Computed values

Within r2SCAN+rVV10, the reaction O-AlBr2* + H2O → O-AlBr(OH)* + HBr (co-reactant's ligand exchange; following O-H* + AlBr3 → O-AlBr2* + HBr; the grafted Al is bonded to one O and one OH of the surface) on α-cristobalite SiO2(101) surface with 4.9 single silanol groups/nm² (1.63 nm² cell) (remark: includes a rearrangement of the surface) is found to have a ZPE(adsorbed pre-reaction complex) − ZPE(separated reactants) of 0.11 eV.